Computed values

1. Cu (copper) [Fm-3m], complex of two sulfur atoms replacing two copper atoms, 108-site cell, d<sub>pair</sub> = 3.58 Å, site-to-site distance 3.57 Å, 4 host neighbors in common: RPBE on rescaled r2SCAN geometries (remark: the same calculation in r2SCAN missed its lab check on indium's pairs in Cu and Ag; the interaction reaches far, so further shells and periodic images may matter) E<sub>b</sub> (positive if bound) 0.125 eV